rutile TiO2 (space group P42/mnm), Cr on Ti's site, net spin 0 μB at charge +2 and 1 μB at charge +1 / DD-r2SCAN + one-dimensional multiphonon theory with HSE06 coupling (remark: a lower electronic state was found; depends on the cell's size; from an extrapolated curve; other routes probably dominate; such values missed their lab check badly, and real capture can be far faster) / direct MPE electron capture cross section at room temperature (initial charge +2) 9.1e-24 cm²
Mo(110) with 0.5 ML O in threefold hollows, (2×1), band of the C-H stretch of CH3 bonded to N (the higher in wavenumber of 2 such; one mode per cell) at the reacting site after the step SiMe3(NMe2) → SiMe3* + NMe2*, 1.1 nm² cell / rev-vdW-DF2 (remark: such values missed their lab check in r2SCAN+rVV10; the product may have lower forms) / wave number (harmonic) 2911 cm-1
NbN (space group Fm-3m), in compression along [100], other stresses relaxed / DFT (PBEsol) (remark: in r2SCAN the structure is unstable, or nearly so, even before it's strained) / true compressive stress at 0.8% compression 5.82 GPa / true compressive stress at 2% compression 15.3 GPa / true compressive stress at 4% compression 33.4 GPa / true compressive stress at 6% compression 57.1 GPa / true compressive stress at 8% compression 84.2 GPa / true compressive stress at 10% compression 118.1 GPa
a-In-Zn-O (cation ratio In:Zn = 1:2), In atom (with a share of the trapped electrons; neighbours O at 2.08, 2.14 and 2.24 Å; nearest metal Zn at 2.46 Å; 3.08 Å from the defect) at an O vacancy holding one H (charge -1; as H on metal; the missing O was bonded to 3 Zn; nearest metals Zn at 1.7 Å, Zn at 1.7 Å, Zn at 2.8 Å, Zn at 3.1 Å and In at 3.1 Å) / r2SCAN meta-GGA (remark: such values missed their lab check, which had only other elements; a learned potential made the glass; it may ionize in a larger cell; metals trap two of the electrons, and in HSE06 such forms are almost never as stable as charge +1; includes a lasting rearrangement of the glass) / ¹¹⁵In quadrupole coupling C_Q (eQV_zz/h) -351 MHz / electric-field-gradient (EFG) asymmetry η 0.53
the reaction RuCl4* → RuCl3* + Cl* on Ru(0001) precovered with 13.8 Al per nm², 1.02 nm² cell / rev-vdW-DF2 (remark: this method missed its lab check on clean surfaces' barriers; further bonds break past the saddle) / reaction barrier measured from the adsorbed reactant 0.36 eV / transition-state energy relative to the gas-phase reactant -5.48 eV / ΔE_a,app (covered − clean), with gas-phase reference states 0.43 eV
a-Ga-Zn-O (cation ratio Ga:Zn = 1:1), Ga atom (bonded to 4 O; 3.14 Å from the defect) at interstitial H (charge -1; as H on metal; nearest metals Ga at 1.5 Å, Zn at 2.1 Å, Ga at 2.7 Å, Zn at 2.9 Å and Ga at 3.1 Å) / LAK on r2SCAN geometries (remark: such values missed their lab check; a learned potential made the glass; usually not the lowest form at this charge; includes a lasting rearrangement of the glass) / ⁷¹Ga quadrupolar coupling constant C_Q -11.5 MHz
a-Ga-Zn-O (cation ratio Ga:Zn = 1:5), Zn atom (bonded to 4 O at 1.90 to 2.00 Å), defect-free, quenched sample 7 / HSE06 on r2SCAN geometries (remark: such values missed their lab check; a learned potential made the glass) / electric quadrupole interaction constant C_Q(⁶⁷Zn) -12.0 MHz
alpha-alumina, pair made of carbon replacing aluminum and germanium replacing aluminum, charge -1, spin 1/2, about C3 symmetry, nucleus: Ge with 3 O at 1.89 Å and 1 C at 1.91 Å, part of the defect and with the most spin / DD-PBE0 on HSE06 geometries (remark: this charge is never the stable one; the isotropic part lacks core polarization) / isotropic hyperfine coupling A_iso of the ⁷³Ge nucleus -896 MHz / ⁷³Ge anisotropic hf coupling A_aniso (A∥ = A_iso + 2A_aniso) -21.1 MHz
(-111)-oriented monoclinic HfO2 after surface hydroxylation (2.3 × 10¹⁴ terminal and 2.3 × 10¹⁴ bridging OH groups/cm²), Si atom (in C5H12CuSi; bonded to 4 C) of the adsorbed product of the step O-H* + Cu(hfac)(vtms) → O-Cu(vtms)* + Hhfac (vtms = vinyltrimethylsilane), coverage 0.76 per nm² / r2SCAN ΔSCF on r2SCAN+rVV10 geometries (remark: not checked against measurements; the product may have lower forms) / core-level Si 2p3/2 binding-energy shift (relative to Si bonded to 4 C in gaseous Cu(hfac)(vtms)) -0.59 eV / initial-state part of the Si 2p3/2 shift (relative to Si bonded to 4 C in gaseous Cu(hfac)(vtms)) 0.26 eV / final-state (screening) part of the Si 2p3/2 shift (relative to Si bonded to 4 C in gaseous Cu(hfac)(vtms)) -0.85 eV
adsorbate-free NiAl(110), ordered monolayer of the phosphonic acid C8H19O3P (R-PO(OH)2 → RPO3H* + ½ H2, R = octyl) / optB88-vdW on rev-vdW-DF2 geometries (remark: not checked against measurements; a small difference, which magnifies errors) / differential reaction energy per molecule from 3.46 to 4.33 molecules/nm² (negative = favorable) -3.9 eV
Mo diffusion along the coincidence interface of Ru(0001) with O-terminated α-quartz SiO2(0001), matched at 13:4 surface cells, rotated by 13.9°, SiO2 strained by -0.9% and -0.9% / DFT (PBEsol) (remark: the same calculation in r2SCAN missed its lab check; an idealized interface; a lower path may exist) / activation enthalpy of diffusion in the [2-1-10] direction, including any defect formation enthalpy 3.54 eV / activation enthalpy of diffusion in the [01-10] direction, including any defect formation enthalpy 3.54 eV
surface reaction CoH(PF3)4* → Co(PF3)4* + H* on silicon-terminated CoSi2(111) precovered with 4.0 CH3/nm², 1.49 nm² cell / harmonic transition-state theory on RPBE//rev-vdW-DF2 (remark: the saddle has no imaginary mode on a rigid slab; may be too fast, as any rise to the separated fragments isn't counted) / log10 of the reactive sticking coefficient at 300 °C, neglecting site blocking by the layer -16.3